Computed values

dissociation of adsorbed BH2OC(CH3)(CHC(CH3)(O)) into adsorbed BHOC(CH3)(CHC(CH3)(O)) and an adsorbed H atom on the (100) surface of Rh was studied in RPBE//rev-vdW-DF2, where its transition-state level on the energy profile, with the gas-phase reactant as zero equals 0.19 eV.